Crystal	Symmetry	System	Functional	Remark	Result
amorphous oxide with a metal composition of In:Ga:Zn = 3:1:1	-	O atom (bonded to 2 In, 1 Ga and 1 Zn; 3.07 Å from the defect) at an O vacancy (charge +2; the missing O was bonded to 3 In and 1 Zn; nearest metals In at 2.5 Å, In at 2.6 Å, Zn at 2.7 Å, In at 2.9 Å and In at 3.4 Å)	DFT (r2SCAN)	not checked against measurements; a learned potential made the glass; without the cell's charged background, about 0.2 eV higher per unit of positive charge; with the core hole its sign may differ	initial-state chemical shift of the O 1s binding energy from its mean in the defect-free film 0.36 eV; initial-state O 1s core-level binding energy shift relative to the same atom in the defect-free structure 0.03 eV
Al₃Sc	Pm-3m, #221	substitutional Zr on the Al site	DFT (r2SCAN)	not checked against measurements	solution energy of Zr relative to bulk Zr and bulk Al 1.16 eV